Computed values

[r2SCAN] HfCoAl in P-62m, (10-10) facet, film thickness 11.8 Å: work function = 4.09 eV
[PBEsol] Ta3TiC4 in R-3m, (11-20) surface, 4.7 Å film: work function = 4.13 eV
[PBEsol] NiZrGeAs in P4/nmm, (100) surface, 5.6 Å film: work function = 4.47 eV
[r2SCAN] W5Ag in Cmmm, (010) surface, 13.9 Å film: work function = 4.33 eV
[HSEsol] Ag₄Cu in Cmcm, (100) facet, film thickness 7.9 Å: work function = 4.06 eV
[HSE06] Zr₅Fe₄Co in P4/mmm, (101) facet, film thickness 9.2 Å (remark: doubtful): work function = 3.61 eV
[r2SCAN] TaMoN in P4/nmm, (110) facet, film thickness 10.8 Å: work function = 3.77 eV
[r2SCAN] V2RhC in R3m, (11-20) surface, 8.5 Å film: work function = 4.10 eV
[HSEsol] AuIn₂Sn₂Sb in R-3m, (11-20) facet, film thickness 8.1 Å: work function = 4.44 eV
[HSE06] Rh₃In in Pmmn, (100) facet, film thickness 9.0 Å: work function = 4.64 eV
[HSE06] Sc2ZrN3 in P-3m1, (11-20) surface, 9.5 Å film: work function = 2.20 eV
[TM] TaFeGe in Pnma, (010) facet, film thickness 5.7 Å: work function = 4.51 eV
[LDA] Ti₆GaN in R-3, (11-20) facet, film thickness 11.5 Å: work function = 3.60 eV
[AM05] SrCaNiZn in R3m, (11-20) facet, film thickness 4.2 Å: work function = 1.65 eV
[BEEF-vdW] Sr₄Ca₃Au₂ in C2/m, (010) facet, film thickness 4.1 Å: work function = 2.67 eV
[PBEsol] Ti₃Sb in I4/mcm, (101) facet, film thickness 11.6 Å: work function = 3.69 eV